DFT results

When Sc3Pd2Ga4 [#174] is calculated with DFT-HSE06, the ΔHf is -0.9 eV atom⁻¹.
When Ta2Fe3Ni4 [#12] is calculated with SevenNet-l3i5 (machine-learned potential), the ΔHf is -0.2 eV atom⁻¹.
We ran BEEF-vdW on PtAl4Si [#123] and found that its ΔHf is -0.4 eV atom⁻¹.
We ran r2SCAN-L on WMo2Ni [#123] and found that its ΔHf is 0.2 eV atom⁻¹.
We ran DFT-HSE06 on Ni5CuAl4 [#123] and found that its ΔHf is -0.6 eV atom⁻¹.
When Pb3CdS4 [#25] is calculated with DFT-r2SCAN, the ΔHf is -0.7 eV atom⁻¹.
When ordered Si0.5Sn0.5 [#225] is calculated with DFT-PBEsol, the ΔHf is 0.3 eV atom⁻¹.
When Rb3KNa2Li2Te4 [#42] is calculated with DFT-PBEsol, the ΔHf is -1.0 eV atom⁻¹.
We ran mBEEF on Co2Al2Si [#164] and found that its ΔHf is -0.5 eV atom⁻¹.
We ran DFT-HSE06 on Nb2Pd [#129] (remark: doubtful: it includes the strain energy of another functional's geometry) and found that its ΔHf is -0.3 eV atom⁻¹.
When VPt2S6 [#148] (ferromagnetic) is calculated with DFT-r2SCAN (remark: doubtful: it includes the strain energy of another functional's geometry), the ΔHf is -0.6 eV atom⁻¹.
When Li3NbO8 [#121] is calculated with MACE-MPA-0 (machine-learned potential), the ΔHf is -1.5 eV atom⁻¹.
We ran SevenNet-l3i5 (machine-learned potential) on Mn3Fe2Ni2 [#160] and found that its ΔHf is 0.0 eV atom⁻¹.
When AlGaSb2O8 [Cm] is calculated with DFT-PBEsol, the ΔHf is -1.8 eV atom⁻¹.
We ran MS-PBEl on HfNbS2Te2 [#156] (remark: doubtful: it includes the strain energy of another functional's geometry) and found that its ΔHf is -0.9 eV atom⁻¹.
We ran DFT-r2SCAN on KIBr2 [#194] and found that its ΔHf is -1.2 eV atom⁻¹.
We ran DFT-r2SCAN on rhombohedral Lu6MoO12 [R-3] and found that its ΔHf is -3.6 eV atom⁻¹.
When Zr6FeIn5 [#71] is calculated with DFT-r2SCAN, the ΔHf is -0.3 eV atom⁻¹.
When BaRh2Bi2 [#139] is calculated with DFT-r2SCAN, the ΔHf is -0.5 eV atom⁻¹.
When K2Ag [#191] is calculated with RPA@r2SCAN, the ΔHf is 0.2 eV atom⁻¹.
When GaAl5P5As [#156] is calculated with PET-OMAD-S (machine-learned potential), the ΔHf is -0.5 eV atom⁻¹.
When TiCo7 [P-6m2] is calculated with MS-B86bl (remark: doubtful), the ΔHf is -0.1 eV atom⁻¹.
When Y2Ni3TlGe4 [#115] is calculated with AM05 (remark: doubtful: it includes the strain energy of another functional's geometry), the ΔHf is -0.5 eV atom⁻¹.
We ran DFT-PBEsol on CaPdRuGe2 [#119] and found that its ΔHf is -0.6 eV atom⁻¹.
We ran DFT-PBEsol on Sc3As2Se [#194] and found that its ΔHf is -1.6 eV atom⁻¹.
We ran DFT-r2SCAN on Fe5CoPt6 [#71] and found that its ΔHf is -0.3 eV atom⁻¹.
We ran rSCAN on CsNa2As [#59] (remark: doubtful: it includes the strain energy of another functional's geometry) and found that its ΔHf is -0.5 eV atom⁻¹.
When Pb4SnSe2Te3 [#107] is calculated with DFT-HSE06, the ΔHf is -0.5 eV atom⁻¹.
We ran DFT-r2SCAN on Zr2Ag2In3Sn [#69] and found that its ΔHf is -0.3 eV atom⁻¹.
When Mn2Ni3AlS8 [#166] is calculated with rMS-RPBEl (remark: doubtful: it includes the strain energy of another functional's geometry), the ΔHf is -0.5 eV atom⁻¹.
When Mn2CoGa [#123] is calculated with RPA@PBEsol (remark: doubtful: it includes the strain energy of another functional's geometry), the ΔHf is -0.2 eV atom⁻¹.
When Zr2SnSSe5 [#8] is calculated with DFT (LDA) (remark: doubtful: it includes the strain energy of another functional's geometry), the ΔHf is -1.0 eV atom⁻¹.